crystal & space group & functional & remark & electron effective mass m* [mₑ] \\
\hline
Al$_{2}$B$_{3}$N$_{4}$P & Imm2, No. 44 & TASK & doubtful & 0.36 \\
Ag$_{2}$MgSiS$_{3}$Se & Cm, No. 8 & DFT (PBEsol) & - & 0.19 \\
Ag$_{2}$SnSe$_{2}$Te & Cmc2$_{1}$, No. 36 & r2SCAN meta-GGA & doubtful: the gap is so narrow that the bands may be inverted & 0.05 \\
Ba2HFCl2 & P-4m2 & HSE12 & - & 0.55 \\
CaPbTe$_{2}$ & R$\bar{3}$m, No. 166 & rMS-RPBEl & - & 0.21 \\
RbBiCl$_{3}$F & Cm, No. 8 & AM05 & doubtful & 0.83 \\
LiTaF$_{6}$ & C2/m, No. 12 & PBEsol+U & doubtful & 6.84 \\
Hg$_{2}$Cd$_{2}$Se$_{2}$TeS & P1, No. 1 & r2SCAN meta-GGA & doubtful: the gap is so narrow that the bands may be inverted & 0.03 \\
BaB$_{2}$ZrS$_{3}$O$_{3}$ & P1, No. 1 & DFT (PBEsol) & - & 2.36 \\
GaAl$_{5}$N$_{5}$P & R3, No. 146 & DFT (PBEsol) & - & 0.25 \\
Cu2InBTe2Se2 & P1 & HSEsol & - & 0.14 \\
Ba$_{6}$SSe$_{3}$Te$_{2}$ & C2/m, No. 12 & EV93 & doubtful & 0.46 \\
RbKHgTe & F-43m & r²SCAN+D3(BJ) & - & 0.38 \\
Cs2SeF2Cl4 & I4/mmm & WC & - & 0.89 \\
VRhGe & F$\bar{4}$3m, No. 216 & r2SCAN meta-GGA & - & 0.38 \\
Ag1 Cu1 K2 Te2 & P-6m2, no. 187 & r2SCAN meta-GGA & - & 0.12 \\